| Crystal | Space group | Case | Functional | Result |
|---|---|---|---|---|
| Hf4Ru3Ir | - | (100) surface slab, slab thickness ca. 11 Å, Miller indices {110} in the underlying cubic lattice, Pt substitution at the outermost Ru positions | PBEsol | ⟨dNN⟩ 2.738 Å; geometric thickness (center to center of the outermost atoms) 9.278 Å; distance from a substituent to the closest unsubstituted atom of the slab 2.700 Å |
| RuCo4Ni | Amm2 | (010)-oriented surface, film thickness 6.3 Å | PBEsol | ⟨dNN⟩ 2.393 Å; distance between the top and bottom atomic planes of the slab 5.062 Å; min. internuclear distance 2.340 Å |
| GaAl4P4As | Cm | (010) surface, 7.8 Å film | HSE06 | ⟨dNN⟩ 2.340 Å; distance between the top and bottom atomic planes of the slab 6.460 Å; min. internuclear distance 2.314 Å |
| Pd5Zn2Al | I4/mmm | (100)-oriented surface, film thickness 6.0 Å | r2SCAN | ⟨dNN⟩ 2.576 Å; distance between the top and bottom atomic planes of the slab 4.384 Å; min. internuclear distance 2.517 Å |